Ni3CuAl2 [P4/mmm], (101) slab, t_film = 8.2 Å | vdW-DF-cx | DOS within ~0.2 eV of E_F 0.564 states/eV per atom
Mg3ZrCu4 [R-3m], (10-10) slab, t_film = 6.4 Å | HISS | DOS within ~0.2 eV of E_F 0.383 states/eV per atom
FeCu8 [I4/mmm] | DFT-HSE06 (remark: not the ground state) | DOS within ~0.2 eV of E_F 0.272 states/eV per atom | near-E_F spin polarization -16.85 % | maximum local spin moment 3.412 Bohr magnetons
Hf2ZrVN4 [R3m] | DFT-PBEsol | DOS within ~0.2 eV of E_F 0.468 states/eV per atom | Hill-averaged shear modulus G_H 166.2 GPa | Hill-averaged Young's modulus 416.9 GPa | elastic stiffness constant C11 485.8 GPa | elastic stiffness constant C12 153.7 GPa | elastic stiffness constant C13 202.8 GPa
BaCuSi [P-6m2], (11-20) surface, 10.3 Å film | DFT-HSE06 | DOS within ~0.2 eV of E_F 0.483 states/eV per atom
U2N2Te [I4/mmm], (101) slab, t_film = 7.3 Å | PBEsol+D3(BJ)-ATM | DOS within ~0.2 eV of E_F 1.725 states/eV per atom | near-E_F spin polarization 98.80 % | maximum local spin moment 1.516 Bohr magnetons
SrMnSi, (100)-cut slab, ca. 10 Å thick, in the ordered crystal's own setting | HSE12 | DOS within ~0.2 eV of E_F 0.246 states/eV per atom | near-E_F spin polarization 19.78 % | maximum local spin moment 3.705 Bohr magnetons
CaLaPt4In2 [P-6m2], (11-20) slab, t_film = 11.5 Å | DFT-HSE06 | DOS within ~0.2 eV of E_F 0.352 states/eV per atom
Pd6Sn2Si [P-62m], (10-10) surface, 6.0 Å film | OFR2 | DOS within ~0.2 eV of E_F 0.337 states/eV per atom
V5Mo2, (100)-cut slab, approx. thickness: 9 Å, orientation: {332} (parent cubic basis), substitution: Nb for outermost V | DFT-r2SCAN | DOS within ~0.2 eV of E_F 0.909 states/eV per atom
Cr4Fe5 [I4/mmm] | OFR2 | DOS within ~0.2 eV of E_F 0.782 states/eV per atom | near-E_F spin polarization 24.65 % | maximum local spin moment 2.266 Bohr magnetons
CaPt2AlSi [P4/nmm], (100) slab, t_film = 16.5 Å | DFT-HSE06 | DOS within ~0.2 eV of E_F 0.408 states/eV per atom
Sc3Zr [P-6m2], (11-20) slab, t_film = 6.5 Å | DFT-PBEsol | DOS within ~0.2 eV of E_F 1.725 states/eV per atom
Mg2NiSi [P63/mmc], (11-20) slab, t_film = 6.1 Å | MS-PBEl (remark: doubtful) | DOS within ~0.2 eV of E_F 0.427 states/eV per atom
VPd2Ag [P4/mmm], (110) slab, t_film = 9.8 Å | rVV10 | DOS within ~0.2 eV of E_F 0.858 states/eV per atom
zirconium monosulfide (ZrS) [P4/nmm], (100) slab, t_film = 8.9 Å | DFT-HSE06 | DOS within ~0.2 eV of E_F 0.486 states/eV per atom
Hf2Ni3CuAl2 [P3m1], (11-20) surface, 4.1 Å film | DFT-PBEsol | DOS within ~0.2 eV of E_F 0.811 states/eV per atom
Sc5AuCu4 [P4/mmm] | DFT (LDA) | DOS within ~0.2 eV of E_F 0.749 states/eV per atom
WRhNi6 [I4/mmm], (100) slab, t_film = 5.5 Å | DFT (LDA) | DOS within ~0.2 eV of E_F 1.484 states/eV per atom | near-E_F spin polarization -16.11 % | maximum local spin moment 0.182 Bohr magnetons
Ru3PtGeSi3 [P4mm], (110) surface, 8.5 Å film | DFT-PBEsol (remark: doubtful) | DOS within ~0.2 eV of E_F 0.397 states/eV per atom
VMo [Pmmn] | DFT-HSE06 | DOS within ~0.2 eV of E_F 0.642 states/eV per atom
Pd2Te3 [P-3m1], (10-10) slab, t_film = 10.6 Å | DFT-PBEsol | DOS within ~0.2 eV of E_F 0.344 states/eV per atom
Ca3Zn2As4 [C2/m], (010) slab, t_film = 6.2 Å | DFT-PBEsol | DOS within ~0.2 eV of E_F 0.254 states/eV per atom
Pd8AgZn2 [C2/m], (100) slab, t_film = 19.6 Å | DFT-HSE06 | DOS within ~0.2 eV of E_F 0.425 states/eV per atom
BaRu2Ge2 [Fddd] | DFT-HSE06 | DOS within ~0.2 eV of E_F 0.177 states/eV per atom
Sr4RhPt [C2/c], (001) slab, t_film = 8.3 Å | DFT-r2SCAN | DOS within ~0.2 eV of E_F 0.545 states/eV per atom
Cu2HfP2 [P-3m1], (0001) surface, 12.1 Å film | DFT-PBEsol | DOS within ~0.2 eV of E_F 0.172 states/eV per atom
alpha-TiCl3 [R-3], sheet, 2 layers | rev-vdW-DF2 | DOS within ~0.2 eV of E_F 0.689 states/eV per atom | near-E_F spin polarization 99.91 % | maximum local spin moment 0.835 Bohr magnetons
Hf4RhPd [Cmmm], (010) slab, t_film = 10.5 Å | DFT (LDA) | DOS within ~0.2 eV of E_F 1.462 states/eV per atom
Zr2TaSe6 [C2/m], sheet, 1 layer | DFT (LDA) | DOS within ~0.2 eV of E_F 0.364 states/eV per atom
MoPt2Cu [P4/mmm], (110) slab, t_film = 7.8 Å | HISS | DOS within ~0.2 eV of E_F 0.599 states/eV per atom
U2Ni2Sn [P4/mbm], (100) slab, t_film = 6.7 Å | DFT-PBEsol | DOS within ~0.2 eV of E_F 2.112 states/eV per atom | near-E_F spin polarization 42.77 % | maximum local spin moment 1.121 Bohr magnetons